Crystal  Symmetry  System  Functional  Remark  Result
C adatom sitting over a second-layer C, with a dangling bond and three Si back-bonds, near the SiO2 interface on polar 4H-SiC faces  -  0.5 Å into the amorphous SiO2 from interface 1, the Si face, (0001), of 4H-SiC against SiO2, total charge +1, reaction: among the atoms of C-H + H on an anion, a step that breaks C-H and C-H and forms C-C, Si-C and H-H  r2SCAN  one path at one site in one model; a more direct path may be much lower; more than one step, with one saddle converged; only H's modes are counted, with one too many at the saddle; the same calculation in HSE06 missed its lab check  zero-point correction to the forward barrier (with hydrogen) -0.208 eV; zero-point correction to the forward barrier (with deuterium) -0.147 eV; zero-point correction to the reverse barrier (with hydrogen) 0.020 eV; zero-point correction to the reverse barrier (with deuterium) 0.014 eV; zero-point correction to the reaction energy (with hydrogen) -0.228 eV; zero-point correction to the reaction energy (with deuterium) -0.161 eV
amorphous 1:3:2 indium-gallium-zinc oxide  -  Zn atom (bonded to 4 O; 3.62 Å from the defect) at an O vacancy holding two H (charge 0; as two H on metals; the missing O was bonded to 2 Ga and 2 Zn; nearest metals Zn at 1.9 Å, Ga at 2.0 Å, Ga at 2.1 Å, Zn at 2.4 Å and Zn at 3.4 Å)  LAK on r²SCAN geometries  such values missed their lab check; a learned potential made the glass  quadrupole coupling C_Q of ⁶⁷Zn 25.0 MHz
gas-phase insertion Pt(CH3)3Cp + SiF2 → Pt(SiF2CH3)(CH3)2Cp  -  -  ωB97M-V//ωB97X-D3(BJ)  this method missed its lab check on transition metals' reaction enthalpies  reaction enthalpy at 298 K -279.8 kJ/mol; Gibbs energy of reaction at 100 °C and 1 bar -210.5 kJ/mol; Gibbs energy of reaction at 200 °C and 1 bar -191.9 kJ/mol; Gibbs energy of reaction at 300 °C and 1 bar -173.6 kJ/mol; Gibbs energy of reaction at 400 °C and 1 bar -155.4 kJ/mol
amorphous Si3N4 with 4.3 NH2 and 4.3 NH per nm²  -  etch step (*N)SiF3 + HF(g) + H2O(g) → *NH + H2O(g) + SiF4(g) (HF breaking the last Si-N back bond, with H2O as the proton's relay; once the site has reacted with 2 HF; the site also has a dative bond to *NH2), at the Si that starts bonded to F at 1.61, F at 1.61, F at 1.63, N at 1.72 and N at 2.15 Å, whose 1.72 Å bond breaks, 1.16 nm² cell  HSE06-D3(BJ)//r²SCAN+rVV10 with a ωB97M-V cluster correction  r2SCAN+rVV10 missed its lab check on barriers; a higher saddle may lie on the way; its edge-sharing tetrahedra may be unusually reactive; one patch of a glass that a learned potential made; one site of one small amorphous model; the surface is metastable, as it has a lower form  activation barrier (from the adsorbed state) 1.73 eV
a single Al adatom at a B step (with a triangular microfacet) of Pd(111)  -  -  transition-state theory on PBEsol  the same calculation in r2SCAN+rVV10 missed its lab check on barriers; the adatom is metastable, as it's lower once it enters or rearranges the surface; the program warned about an electronic state; the prefactor is assumed, and may be tenfold off  rate per path of descending the step by exchange (25 °C) 4.9e+10 s⁻¹; rate per path of descending the step by exchange (100 °C) 1.2e+11 s⁻¹
diamond-cubic Ge  Fd-3m  V_{Ge}–H_{i} center, at the measured lattice, charge -2, spin 1/2, about Cs symmetry, nucleus: H with 1 Ge at 1.55 Å, part of the defect, 2.64 Å from the atom with the most spin  HSE06  probably depends on the cell's size; sensitive to the k-mesh  principal ¹H hyperfine value (smallest in size) 0.47 MHz; principal ¹H hyperfine value (middle in size) 0.76 MHz; principal ¹H hyperfine value (largest in size) -4.12 MHz
an extra F atom in amorphous Ti35Al15N50  -  in one cell, at the most stable site, with nearby atoms Al 1.77, Ti 2.05, Al 2.61 Å away  r2SCAN  a most stable site has a host atom moved to another place, and a lower one may have been missed; a learned potential made the glass  Bader charge of F -0.89 e; rough partial volume of F 10.0 Å³; change in the cell's magnetic moment on adding F 0.15 μB; largest displacement of a host atom (one of N) 3.03 Å
4H-SiC  -  Mg_{Si}–O_{C} center, lowest-energy configuration for each charge state  DD-r²SCAN  not checked against measurements  relaxation volume (charge +1, Fermi level at the valence band top) 4.1 Å³; relaxation volume (charge +1, Fermi level at the conduction band bottom) 4.6 Å³; slope of the formation energy with tensile biaxial strain in the (001) plane (charge +1, Fermi level at the valence band top) -153 meV/%; slope of the formation energy with tensile strain under uniaxial stress along [100] (charge +1, Fermi level at the valence band top, minimum over orientations) -89 meV/%; slope of the formation energy with tensile strain under uniaxial stress along [100] (charge +1, Fermi level at the valence band top, maximum over orientations) -19 meV/%
argutite (GeO2)  -  As_{Ge}–As_{Ge} center, lowest-energy configuration for each charge state  DD-r²SCAN  not checked against measurements  lowest principal value of the elastic dipole (positive if it expands the crystal) (charge 0) 10.1 eV; middle principal value of the elastic dipole (positive if it expands the crystal) (charge 0) 16.7 eV; highest principal value of the elastic dipole (positive if it expands the crystal) (charge 0) 22.9 eV
the intermediate in the aqueous cleavage of the Si-O bond of Si(OH)2-O in the ring Si(OH)2O(SiH2O)4 (a cluster model of SiO2) by H2F3⁻  -  3 further explicit waters, etchant at 1 mol/L, associative path; at this point: adduct  ωB97M-V/SMD//B3LYP-D4  -  Si-O Wiberg bond order (bond to the leaving group) 0.58; intrinsic atomic orbital charge on the central Si 1.89 e; intrinsic atomic orbital charge on the leaving O -1.03 e; Si-F Wiberg bond order (new bond) 0.41
the Σ43 (335)[1-10] symmetric tilt grain boundary in fcc Cu  -  pulled along its normal at 0 K with the lateral lattice held, 44-site bicrystal 2.5 Å across at its narrowest with boundaries 12 Å apart, 450 eV cutoff, strain counted from the clean bicrystal's length, tension positive  PBEsol  the cell's two boundaries interact  normal stress (at 0% strain) 0.0 GPa; normal stress (at 3% strain) 5.7 GPa; normal stress (at 6% strain) 9.8 GPa; normal stress (at 9% strain) 13.2 GPa; normal stress (at 12% strain) 16.0 GPa; normal stress (at 15% strain) 18.2 GPa
step CH3CH2OH* → CH3CHOH* + H* on DMBD-precovered Ru(0001) (1.3 DMBD/nm²)  -  1.59 nm² cell, dmbd: 2,3-dimethylbutadiene  optB88-vdW//rev-vdW-DF2  the same calculation in rev-vdW-DF2 missed its lab check on clean surfaces' barriers  activation barrier from the adsorbed reactant 0.84 eV; reverse activation barrier from the separately adsorbed products 0.84 eV
Al1 Ru1  Pm-3m  rhodium atoms randomly occupying ruthenium lattice sites, Ru-site fraction 50%, overall site fraction 25.0/100  r²SCAN on PBEsol geometries  -  density of states at the Fermi level 0.34 states/(eV atom)
Co(0001) (clean surface)  -  surface Co atom (bonded to 9 Co, and to Ti of the adsorbate; 0.1 Å below the adsorbate-free surface's top heavy atom) beside the adsorbed product of the step TiCl4 → TiCl3* + Cl*, at a coverage of 1.19/nm²  r²SCAN ΔSCF on r²SCAN+rVV10 geometries  its lab check passed, but had no case like this; the product may have lower forms; about the mean of a spin-split line  core-level Co 2p3/2 binding-energy shift (relative to the substrate's own line) 0.17 eV; initial-state part of the Co 2p3/2 shift (relative to the substrate's own line) -0.08 eV; final-state (screening) part of the Co 2p3/2 shift (relative to the substrate's own line) 0.25 eV
transition state in the aqueous oxidation of the Ge-Sn bond of GeH2(OH)-SnH3 (a cluster model of GeSn) by peracetic acid  -  3 further explicit waters, etchant at 1 mol/L, one-step oxidation; at this point: Ge-O forms, Sn-O forms, Ge-Sn breaks, O-O breaks and H transfer  B3LYP-D4/C-PCM  -  Ge-Sn distance (bond to the leaving group) 2.701 Å; magnitude of the imaginary frequency 401 cm-1; Ge-O distance (forming bond) 2.139 Å; angle between the forming bond and the bond to the leaving group 61 degrees
bare W(110)  -  C atom (bonded to 3 H and N; one of 6 alike) of intact adsorbed HfCp(NMe2)3, coverage 0.88 per nm²  PBEsol ΔSCF on r²SCAN+rVV10 geometries  not checked against measurements; partly dissociated, with a bond stretched by over 18%; the hole is probably overscreened in this small cell; a charge-transfer final state, so the main line may lie higher  core-level C 1s binding-energy shift (relative to C bonded to 3 H and N in gaseous HfCp(NMe2)3, after adding the adsorbate-free surface's work function) 0.11 eV